Calculated properties

crystal & symmetry & functional & atomic volume [Å^3/atom] \\
\hline
ZrNbN2 & Imma & PBEsol & 11.1 \\
K-Sn compound KSn2 & Fd-3m & TPSS & 32.0 \\